Calculated properties

Crystal; Space group; Case; Theory; Remark; Result
rhombohedral YNi4GaAl2; R-3m, No. 166; (11-20)-oriented surface, 6.0 Å slab; optPBE-vdW; -; average DOS within approximately ±0.2 eV of the Fermi level 0.640 states/eV per atom
hexagonal hafnium disilicide; P6222, No. 180; -; r²SCAN; -; average DOS within approximately ±0.2 eV of the Fermi level 0.329 states/eV per atom
tetragonal Zr3Ti2Zn; P4/mmm, No. 123; (110)-oriented surface, 6.4 Å slab; r²SCAN; doubtful; average DOS within approximately ±0.2 eV of the Fermi level 1.392 states/eV per atom
tetragonal CoNiCu; P4/nmm, No. 129; (100)-oriented surface, 6.2 Å slab; rev-vdW-DF2; -; "average DOS within approximately ±0.2 eV of the Fermi level 0.877 states/eV per atom; DOS spin polarization near E_F -58.85 %; highest spin moment of any atom 1.823 Bohr magnetons"
tetragonal CCOC; I4/mmm, No. 139; (100)-oriented surface, 3.8 Å slab; GGA-PBEsol; -; average DOS within approximately ±0.2 eV of the Fermi level 0.216 states/eV per atom
tetragonal CaNiSb2; P4/nmm, No. 129; -; mBEEF; doubtful; average DOS within approximately ±0.2 eV of the Fermi level 0.499 states/eV per atom
monoclinic TiMo2S5Se; Cm, No. 8; -; LDA; -; average DOS within approximately ±0.2 eV of the Fermi level 0.381 states/eV per atom
tetragonal YPt3As; I4mm, No. 107; -; MS-B86bl; -; average DOS within approximately ±0.2 eV of the Fermi level 0.389 states/eV per atom
orthorhombic Ni5Ge; Cmme, No. 67; (110)-oriented surface, 4.0 Å slab; HSE; -; "average DOS within approximately ±0.2 eV of the Fermi level 0.243 states/eV per atom; DOS spin polarization near E_F 23.81 %; highest spin moment of any atom 0.960 Bohr magnetons"
monoclinic Cu5Ge; C2/m, No. 12; (100)-oriented surface, 11.4 Å slab; GGA-PBEsol; -; average DOS within approximately ±0.2 eV of the Fermi level 0.320 states/eV per atom
cubic Sc6In2O; Fm-3m, No. 225; (111)-oriented surface, 10.3 Å slab; r²SCAN; -; average DOS within approximately ±0.2 eV of the Fermi level 1.275 states/eV per atom
orthorhombic LaAgZn2; Pnma, No. 62; (001)-oriented surface, 10.2 Å slab; r²SCAN; -; average DOS within approximately ±0.2 eV of the Fermi level 0.696 states/eV per atom
monoclinic La5Ir2Zn5; C2/m, No. 12; (100)-oriented surface, 5.7 Å slab; r²SCAN; -; average DOS within approximately ±0.2 eV of the Fermi level 0.689 states/eV per atom
Co2Pt2NiAl; -; (110) film, about 8 Å thick, with Cu for the outermost Al; LDA; -; "average DOS within approximately ±0.2 eV of the Fermi level 1.324 states/eV per atom; DOS spin polarization near E_F -50.44 %; highest spin moment of any atom 1.893 Bohr magnetons"
TiMo3; Cmmm; (010) surface, 4.5 Å film; r2SCAN+SOC; doubtful; average DOS within approximately ±0.2 eV of the Fermi level 1.201 states/eV per atom
tetragonal Fe2PtNi; I4/mmm, No. 139; (100)-oriented surface, 3.6 Å slab; PBEsol+SOC; -; "average DOS within approximately ±0.2 eV of the Fermi level 1.109 states/eV per atom; highest spin moment of any atom 3.032 Bohr magnetons; largest orbital moment magnitude on any atom 0.103 Bohr magnetons"
MnIr2Al4; -; (0001)-oriented slab, thickness ≈ 13 Å, indices referred to the ordered cell, Sn substituted for the outermost Al; HSE03; -; "average DOS within approximately ±0.2 eV of the Fermi level 0.353 states/eV per atom; DOS spin polarization near E_F -7.96 %; highest spin moment of any atom 3.922 Bohr magnetons"
rhombohedral Ni2CuAl5; R3m, No. 160; (11-20)-oriented surface, 6.9 Å slab; GGA-PBEsol; -; average DOS within approximately ±0.2 eV of the Fermi level 0.548 states/eV per atom
TiNbMnRu; -; (110)-oriented slab, film thickness ~9 Å; GGA-PBEsol; -; average DOS within approximately ±0.2 eV of the Fermi level 0.872 states/eV per atom
tetragonal TaPt8; I4/mmm, No. 139; (110)-oriented surface, 17.7 Å slab; r2SCAN+SOC; -; average DOS within approximately ±0.2 eV of the Fermi level 0.903 states/eV per atom
ZrNi5Al4; P4/mmm; (110) surface, 6.1 Å film; HSE; -; average DOS within approximately ±0.2 eV of the Fermi level 0.421 states/eV per atom
tetragonal TiAuAl; I4mm, No. 107; (100)-oriented surface, 8.8 Å slab; HSE; -; average DOS within approximately ±0.2 eV of the Fermi level 0.487 states/eV per atom
orthorhombic CaAg2Sn; Pmmn, No. 59; -; r²SCAN; doubtful: it relaxed to a cell whose proportions differ from the given one's by over 8%; average DOS within approximately ±0.2 eV of the Fermi level 0.227 states/eV per atom
cubic Ca3Ni4In4; I-43m, No. 217; (001)-oriented surface, 3.8 Å slab; LDA; -; average DOS within approximately ±0.2 eV of the Fermi level 0.809 states/eV per atom
Zr4NbC4; -; (001)-oriented slab, thickness ≈ 9 Å, indices referred to the ordered cell, Ge substituted for the outermost C; r²SCAN; -; average DOS within approximately ±0.2 eV of the Fermi level 0.604 states/eV per atom
tetragonal Ti2MoSb; P4/mmm, No. 123; (110)-oriented surface, 4.8 Å slab; optB88-vdW; -; average DOS within approximately ±0.2 eV of the Fermi level 1.116 states/eV per atom
tetragonal Ta3V2C5; I4/mmm, No. 139; -; r²SCAN; -; average DOS within approximately ±0.2 eV of the Fermi level 0.487 states/eV per atom
hexagonal hafnium digermanide; P6222, No. 180; (0001)-oriented surface, 16.3 Å slab; r²SCAN; doubtful; average DOS within approximately ±0.2 eV of the Fermi level 0.427 states/eV per atom
MgIr2Sn2; P-3m1; (0001) surface, 10.8 Å film; r²SCAN; -; average DOS within approximately ±0.2 eV of the Fermi level 0.446 states/eV per atom
Ni7Cu3; C2/m; (110) surface, 10.1 Å film; GGA-PBEsol; -; "average DOS within approximately ±0.2 eV of the Fermi level 1.371 states/eV per atom; DOS spin polarization near E_F -65.66 %; highest spin moment of any atom 0.673 Bohr magnetons"
hexagonal MgCu2In; P63/mmc, No. 194; (10-10)-oriented surface, 11.3 Å slab; GGA-PBEsol; doubtful; average DOS within approximately ±0.2 eV of the Fermi level 0.395 states/eV per atom
tetragonal IrCuO4; I41md, No. 109; (110)-oriented surface, 8.8 Å slab; LDA; -; average DOS within approximately ±0.2 eV of the Fermi level 0.628 states/eV per atom